First-principles data

DD-PBE0 on HSE06 geometries run on alpha-Al2O3 (#167), Ga atom occupying an Al lattice site neighboring a N atom occupying an O lattice site, charge +2, spin 1/2, about C1 symmetry, nucleus: Al with 5 O at 1.84 to 1.98 Å and 1 N at 1.96 Å, 1.96 Å from the atom with the most spin finished: ²⁷Al quadrupolar coupling constant = 4.39 MHz, net spin within the atom's Voronoi cell = -0.004 electrons
DD-PBE0 on HSE06 geometries run on 2H-AlN, Hf atom occupying an Al lattice site neighboring an Al-site vacancy, charge 0, spin 1, about Cs symmetry, nucleus: Al with 4 N at 1.87 to 1.89 Å, 1.87 Å from the atom with the most spin, mean of 2 alike, the lower in isotropic coupling's size of 2 such (remark: the sign means little, as η is near 1) finished: ²⁷Al quadrupolar coupling constant = -3.04 MHz